First-principles data

| Compound | Space group | Method | Average unscreened plasma frequency [eV] |
|---|---|---|---|
| SrHg3 | #127 | r2SCAN+rVV10, from the Fermi surface | 5.07 |